buckled-dimer p(2×2) phase of the pristine Ge(100) surface, etch step PF3(g) → F (on 1 Ge) + PF2 (on 1 Ge) (PF3 breaking its P-F bond), 1.28 nm² cell by r²SCAN+rVV10 (remark: so low a frequency is only rough) → lower bound on the transition state's imaginary frequency 182 cm-1
a-SiO$_{2}$ surface at a coverage of 4.1 Si-CH$_{3}$ nm⁻², etch step (*O)2Si(CH3)2 + HF(g) + H2O(g) → (*O)2SiF(CH3) + CH4(g) + H2O(g) (HF replacing CH3, with H2O as the proton's relay), at the Si that starts bonded to O at 1.64, O at 1.65, C at 1.84 and C at 1.85 Å, whose 1.85 Å bond breaks, 1.45 nm² cell by r²SCAN+rVV10 (remark: one patch of a glass that a learned potential made; one site of one small amorphous model) → lower bound on the transition state's imaginary frequency 946 cm-1
OH-terminated a-WO$_{3}$ (4.1 OH/nm²) as a model for tungsten native oxide, reaction O-H* + MoO2Cl2 → O-MoO2Cl* + HCl, 1.46 nm² cell by r²SCAN+rVV10 (remark: one patch of a glass that a learned potential made; other bonds change too) → lower bound on the transition state's imaginary frequency 520 cm-1, zero-point correction to the transition-state energy (relative to the separated reactants) -0.07 eV
H/Si(001)-(2×1) with ε∥ = +3.0%, reaction Si3H8(g) + H* → SiH3* + Si2H6(g) (exchange with a surface group; the molecule's Si atom gives one of its own H atoms to the leaving group, and takes the surface's) at a surface Si atom, 2.51 nm² cell by r²SCAN+rVV10 → lower bound on the transition state's imaginary frequency 77 cm-1